r2SCAN+U run on CrRhO₄ (Cmmm, orthorhombic) finished: shortest Cr–O bond length = 1.90 Å, shortest Rh–O bond length = 1.94 Å